When CuInAl (Ima2) is calculated with r2SCAN meta-GGA, the density of states within about 0.4 eV of the Fermi energy is 0.326 states/eV per atom. We ran DFT (PBEsol) on Sc_Ca in Ca2YPt9 (C2/m) (sublattice concentration 1/6) and found that its density of states within about 0.4 eV of the Fermi energy is 0.651 states/eV per atom. When Si_Al (5-fold site) in La2Ag2Al3 (C2/m) (sublattice concentration 1/12) is calculated with SG4, the density of states within about 0.4 eV of the Fermi energy is 0.623 states/eV per atom. We ran BEEF-vdW on Hg_Al (site 5 of 5) in CoPtNi3Al5 (P4mm) (sublattice concentration 1/20) and found that its density of states within about 0.4 eV of the Fermi energy is 0.470 states/eV per atom. When ZrFe12 (Immm) is calculated with DFT (PBEsol) (remark: doubtful: it relaxed to a cell whose proportions differ from the given one's by over 8%), the density of states within about 0.4 eV of the Fermi energy is 1.286 states/eV per atom, the near-EF spin polarization is 8.66 % and the maximum local spin moment is 2.259 Bohr magnetons. We ran r2SCAN meta-GGA on Co_Cu in NiCu2Al3 (P4/mmm) (sublattice concentration 1/8) and found that its density of states within about 0.4 eV of the Fermi energy is 0.259 states/eV per atom. We ran rev-vdW-DF2 on Se_Sb^{×} (site 3 of 3) in InSb3SeTe5 (R3m) (40-atom supercell) (remark: doubtful) and found that its density of states within about 0.4 eV of the Fermi energy is 0.230 states/eV per atom. When V2Cr3 (I4/mmm) is calculated with AM05, the density of states within about 0.4 eV of the Fermi energy is 0.777 states/eV per atom. When V_Ta^{×} (11-fold site) in Ta6Ga5 (P63/mmc) (44-atom supercell) is calculated with r2SCAN+D3(BJ), the density of states within about 0.4 eV of the Fermi energy is 0.428 states/eV per atom. When a neutral O vacancy (next to 1 Mo and 1 Nb) in VNbMo2O10 (P4mm) (28-atom cell) is calculated with r2SCAN meta-GGA, the density of states within about 0.4 eV of the Fermi energy is 0.153 states/eV per atom, the near-EF spin polarization is -12.08 %, the total spin moment per cell is 2.038 Bohr magnetons and the maximum local spin moment is 0.667 Bohr magnetons. We ran r2SCAN+D3(BJ) on HfZr6N7 (C2/m) and found that its density of states within about 0.4 eV of the Fermi energy is 0.303 states/eV per atom. We ran vdW-DF3-opt2 on V_Zn^{×} in Sc2HfZn6 (P6/mmm) (27-atom supercell) and found that its density of states within about 0.4 eV of the Fermi energy is 0.722 states/eV per atom. We ran DFT-LDA on Au6In (P4/mmm) (remark: doubtful: the k-mesh, or the interpolation on it, may be too coarse) and found that its density of states within about 0.4 eV of the Fermi energy is 0.321 states/eV per atom. We ran DFT-LDA on Mo_Nb (next to 1 C and 4 N) in AlNbCN (P3m1) (sublattice concentration 1/12) and found that its density of states within about 0.4 eV of the Fermi energy is 0.172 states/eV per atom. When P substituting for Sb in CuSbSnS4 (Imma) (1 in 4) is calculated with r2SCAN meta-GGA (remark: doubtful: this method may have relaxed the cell to another structure than the given one), the density of states within about 0.4 eV of the Fermi energy is 0.180 states/eV per atom. We ran r2SCAN meta-GGA on Fe substituting for Nb in NbS (P-6m2) (25% Fe) (remark: doubtful) and found that its density of states within about 0.4 eV of the Fermi energy is 0.549 states/eV per atom, its near-EF spin polarization is -25.81 %, its total spin moment per cell is 3.222 Bohr magnetons and its maximum local spin moment is 3.170 Bohr magnetons. We ran sX-LDA on Na substituting for Sr in SrZrPI (R3m) (1 in 7) (remark: doubtful: the average over energy may be far from the value at the Fermi level itself, and can even change the other way) and found that its density of states within about 0.4 eV of the Fermi energy is 0.446 states/eV per atom. We ran HSEsol on V_Ba^{×} in BaPdP (P-6m2) (24-atom supercell) (remark: doubtful) and found that its density of states within about 0.4 eV of the Fermi energy is 0.546 states/eV per atom. When Y5Rh2Au (Fmmm) is calculated with v2-sregTM, the density of states within about 0.4 eV of the Fermi energy is 0.896 states/eV per atom. We ran DFT (PBEsol) on Zn_Cu (site 3 of 9) in Pd2AgCu9Sn4 (Pm) (sublattice concentration 1/18) and found that its density of states within about 0.4 eV of the Fermi energy is 0.291 states/eV per atom. When Cd substituting for Zn in La2FeZnC (P4/mmm) (1 in 6) is calculated with MGGAC (remark: doubtful: the cells may be in different spin or electronic states, so their differences needn't come from the stated change), the density of states within about 0.4 eV of the Fermi energy is 0.748 states/eV per atom. We ran HSE06 hybrid DFT on Ag substituting for Rh in IrRh2Co4 (C2/m) (1 in 10) and found that its density of states within about 0.4 eV of the Fermi energy is 0.378 states/eV per atom, its near-EF spin polarization is -34.29 %, its total spin moment per cell is 51.93 Bohr magnetons and its maximum local spin moment is 2.316 Bohr magnetons. When In_Au^{×} (3-fold site) in Ca3Au4Zn2In2 (P-3m1) (33-atom supercell) is calculated with N12, the density of states within about 0.4 eV of the Fermi energy is 0.482 states/eV per atom. When Zn_Al (next to 8 Ni) in Ni3CuAl4 (Pmmm) (sublattice concentration 1/16) is calculated with r2SCAN meta-GGA, the density of states within about 0.4 eV of the Fermi energy is 0.335 states/eV per atom.